DFT results

a-InGaZnO (In:Ga:Zn = 2:1:3), O atom (of those within 4 Å) whose 1s level changes most at an O vacancy (charge +2) / r²SCAN with half a core hole (remark: such values missed their lab check; a learned potential made the glass; some sites include a lasting rearrangement of the glass) / standard deviation (1σ) of the O K-edge absorption centroid shift over 30 sites: 0.29 eV / shift in the centre of gravity of the O K-edge absorption with respect to the same atom in the absence of the defect, mean across the 3 sites with 3 In and 1 Zn bonded neighbours: -0.33 eV / mean O K-edge center-of-mass shift with respect to the defect-free structure at the same site, 5 sites bonded to 1 In, 1 Ga and 2 Zn: -0.12 eV / shift in the centre of gravity of the O K-edge absorption with respect to the same atom in the absence of the defect, mean across the 7 sites with 1 In and 3 Zn bonded neighbours: 0.03 eV
amorphous In-Ga-Zn oxide (In:Ga:Zn = 4:1:1), O atom (of those within 4 Å) whose 1s level changes most at an O vacancy (charge 0) / r²SCAN with half a core hole (remark: such values missed their lab check; a learned potential made the glass; some sites may ionize in a larger cell; some sites aren't minima in HSE06; some sites include a lasting rearrangement of the glass) / standard deviation (1σ) of the O K-edge absorption centroid shift over 25 sites: 0.18 eV / shift in the centre of gravity of the O K-edge absorption with respect to the same atom in the absence of the defect, mean across the 4 sites with 2 In and 1 Ga bonded neighbours: -0.29 eV / shift in the centre of gravity of the O K-edge absorption with respect to the same atom in the absence of the defect, mean across the 3 sites with 2 In and 1 Zn bonded neighbours: -0.05 eV / mean change in the first moment of the O K-edge absorption spectrum of each atom on introducing the defect, over the 3 O atoms bonded to 3 In: -0.26 eV / shift in the centre of gravity of the O K-edge absorption with respect to the same atom in the absence of the defect, mean across the 3 sites with 3 In and 1 Zn bonded neighbours: -0.13 eV / mean change in the first moment of the O K-edge absorption spectrum of each atom on introducing the defect, over the 6 O atoms bonded to 4 In: -0.32 eV